First-principles data

[r2SCAN] AlNi5P in P4/mmm, (1 1 3) facet, no spin: surface energy = 2.27 J/m2
[r2SCAN] Mn3VTiZr in P-3m1, (10-13) facet: surface energy = 2.10 J/m2
[r2SCAN+rVV10] SnCuMg2 in F-43m, (3 1 1) facet: surface energy = 0.12 J/m2
[r2SCAN] cubic perovskite CoBaO3, (2 1 1) facet: surface energy = 0.47 J/m2
[r2SCAN] GeS2 in Cmcm, (221) surface (remark: perhaps lowered by a distortion): surface energy = 0.13 J/m2
[r2SCAN] NiTi2B3 in Pmmm, (0 0 1) facet, no spin: surface energy = 2.70 J/m2
[r2SCAN] BaCs12I14 in R-3, (14-50) facet: surface energy = 0.13 J/m2
[r2SCAN] Cs5CI4 in P-1, (3 -1 1) facet: surface energy = 0.13 J/m2
[r2SCAN] Al2ZnSe4 in Fd-3m, (1 1 1) facet: surface energy = 0.39 J/m2
[r2SCAN] Sr3BiMnFeTa2O12 in Cc, (310) surface: surface energy = 1.03 J/m2
[r2SCAN] Fe9Hf2Th in R3m, (0001) facet: surface energy = 1.65 J/m2
[r2SCAN] WVB2 in I41md, (0 0 1) facet: surface energy = 3.34 J/m2
[r2SCAN] Ni2TcB2 in Pmmn, (0 1 2) facet, no spin: surface energy = 2.72 J/m2
[r2SCAN] SnInV4Nb2 in Amm2, (1 0 0) facet: surface energy = 1.84 J/m2
[r2SCAN] Co9Si in R-3m, (0001) surface: surface energy = 2.53 J/m2
[r2SCAN] Mn2Co4GeSi in P4/mmm, (001) surface: surface energy = 2.30 J/m2
[r2SCAN] GaBa3As3 in Pnma, (0 1 0) facet: surface energy = 0.39 J/m2
[r2SCAN+rVV10] BiCdNa in Pnma, (1 0 1) facet: surface energy = 0.45 J/m2
[r2SCAN] Ga2ZnSb2Te in Imm2, (1 3 2) facet: surface energy = 0.48 J/m2
[PBEsol] IrFe3Ba2As4 in C222, (0 1 0) facet, no spin: surface energy = 0.72 J/m2
[r2SCAN] GaNi6Co in P4/mmm, (1 0 0) facet: surface energy = 2.20 J/m2
[r2SCAN] AlNbMn2 in Fm-3m, (2 1 0) facet: surface energy = 1.99 J/m2
[r2SCAN] Al3MnCa2 in C2, (1 1 -1) facet: surface energy = 1.05 J/m2
[r2SCAN] RhZn2O4 in Imma, (0 0 1) facet: surface energy = 1.37 J/m2